{"compound": "LaSi2", "space_group": "I41/amd, #141", "system": "La-rich by 0.2 at.%", "method": "RPBE + dilute-defect thermodynamics", "remark": "the same calculation in r2SCAN missed its lab check on diffusion in compounds; a lower path may exist", "effective activation energy at 300 °C of diffusion by the La vacancy, formation plus migration (along c) [eV]": 5.23, "effective activation energy at 300 °C of diffusion by the divacancy, formation plus migration (along c) [eV]": 3.88, "effective activation energy at 300 °C of diffusion by the La interstitial, formation plus migration (along c) [eV]": 6.42, "effective activation energy at 300 °C of diffusion by the Si interstitial, formation plus migration (along c) [eV]": 3.83}